Calculated properties

Within DFT-PBEsol, In substituting for Al in LaAlO3 [Imma] (1 in 12) is found to have a ΔE$_{sub}$ of 5.38 eV.
Substitutional Ca on the In site (Ca$_{In}$) in delafossite CuInO$_2$ [R$\bar{3}$m, #166] (site fraction 1/7) was studied in DFT-PBEsol, where its ΔE$_{sub}$ equals -2.52 eV.
Substitutional C on the N site (C$_{N}$) in LaIrSiN [P4/nmm, #129] (site fraction 1/8) was studied in DFT-HSE06, where its ΔE$_{sub}$ equals 2.41 eV.
Within vdW-DF-cx, substitutional Ge on the Si site (Ge$_{Si}$) (next to 6 Fe, 1 Mn and 6 Si) in MnFe$_3$Si$_4$ [R3, #146] (site fraction 1/16) (remark: doubtful: it includes the strain energy of another functional's geometry) is found to have a ΔE$_{sub}$ of 0.99 eV.
Within AM05, substitutional La on the Y site (La$_{Y}$) in YNiGe [Pnma, #62] (site fraction 1/8) (remark: doubtful: it includes the strain energy of another functional's geometry) is found to have a ΔE$_{sub}$ of 0.73 eV.
Within rMS-RPBEl, substitutional S on the Se site (S$_{Se}$) in Sn$_3$SeTe$_2$ [P$\bar{3}$m1, #164] (site fraction 1/4) (remark: doubtful: it includes the strain energy of another functional's geometry) is found to have a ΔE$_{sub}$ of 0.16 eV.
Substitutional Pb on the Si site (Pb$_{Si}$) in Y$_5$Si$_3$ [P6$_3$/mcm, #193] (site fraction 1/12) was studied in optB86b-vdW (remark: doubtful: it includes the strain energy of another functional's geometry), where its ΔE$_{sub}$ equals 0.67 eV.
Substitutional Cd on the Sb site (Cd$_{Sb}$) (next to 6 Te) in GeSb$_4$STe$_6$ [P$\bar{3}$m1, #164] (site fraction 1/16) was studied in r²SCAN+rVV10, where its ΔE$_{sub}$ equals -0.39 eV.
Within r²SCAN+D3(BJ)-ATM, substitutional P on the Se site (P$_{Se}$) in 1T-VSe$_2$ [P$\bar{3}$m1, #164] (site fraction 1/18) (remark: doubtful: it includes the strain energy of another functional's geometry) is found to have a ΔE$_{sub}$ of 1.21 eV.
I substituting for Se (site 2 of 3) in HfSn3S5Se3 [Cm] (1 in 6) was studied in DFT (LDA) (remark: doubtful: it includes the strain energy of another functional's geometry), where its ΔE$_{sub}$ equals -0.50 eV.
Substitutional Y on the Zr site (Y$_{Zr}$) in Zr$_2$Pd$_9$Cu [P4/mmm, #123] (site fraction 1/4) was studied in DFT-r2SCAN, where its ΔE$_{sub}$ equals 0.12 eV.
Substitutional I on the S site (I$_{S}$) (site 1 of 3) in MoSTe [P3m1, #156] (site fraction 1/12) was studied in r²SCAN+D3(BJ), where its ΔE$_{sub}$ equals 1.62 eV.